Calculated properties

Task: estimate the BEEF-vdW result for CdSnAsSb [I212121].
Answer: theoretical band gap 0.00 eV

Q: What does r2SCAN give for KCd₂InSe₄ [I-42m] (+1% biaxial strain in the (001) plane)?
A: The theoretical band gap is 0.99 eV.